At the PBEsol level, a (112̄0)-oriented surface of rhombohedral ordered Sc₀.₇₅In₀.₂₅N in R3̄m, no. 166 (4.8 Å thick film) shows a work function of 3.70 eV. According to r²SCAN, the (100) surface of RuNiGeSi in P21 (4.7 Å film) has a work function of 4.40 eV.